DFT results

Task: estimate the r²SCAN+U+rVV10 result for trigonal MnRuO₃(SO₄) (space group No. 147).
Answer: volume 10.9 Å³/atom